{"formula": "TiNbB2", "sg": "Cmcm", "xc": "r2SCAN", "density [g/cc]": 6.15, "cohesion energy [eV/atom]": 6.74, "electronic DOS g(EF) [per eV per atom]": 0.331}
{"formula": "Ti₄C₃F", "sg": "P6₃/mmc", "case": "(0001) surface plane", "xc": "r2SCAN", "specific surface energy [J/m²]": 0.0}
{"formula": "Mg4Zn2As2Te3", "sg": "P63/mmc", "xc": "G0W0 from r2SCAN (with r2SCAN's spin-orbit coupling added)", "calculated Eg^dir (G0W0+SOC) [eV]": 1.72, "calculated G₀W₀+SOC gap difference Eg(direct) − Eg(fundamental) [eV]": 0.26}
{"formula": "NaMg2HfZr2", "sg": "P-6m2", "case": "face: (0 0 1)", "xc": "r2SCAN+rVV10", "proportion of the equilibrium particle surface occupied by the dominant facet type [%]": 47, "equilibrium crystal shape (ECS) elongation": 1, "equilibrium crystal shape (ECS) sphericity Ψ": 0.85, "area fraction of {0001} facets in the Wulff shape [%]": 47}